First-principles data

We ran HSE06 on r2SCAN geometries on an In atom (neighbours O at 2.06, 2.18, 2.25 and 2.32 Å; H at 1.72 Å; nearest metal Zn at 3.11 Å; 1.72 Å from the defect) at interstitial H (charge -1; as H on metal; nearest metals In at 1.7 Å, Zn at 3.2 Å, Ga at 3.4 Å, Ga at 3.7 Å and Zn at 3.8 Å) in amorphous InGaZnO4 of low density (4.75 g/cm³) (remark: such values missed their lab check, which had only other elements; a learned potential made the glass; usually not the lowest form at this charge) and found that its ¹¹⁵In C_Q is -494 MHz and its EFG asymmetry parameter η is 0.46.